Rb2ZrO3 (rubidium zirconate) (Cmcm), ion: Bi3+ / r2SCAN with spin-orbit coupling, ΔSCF scaled to measurement / Bi³⁺ A-band absorption energy: 3.05 eV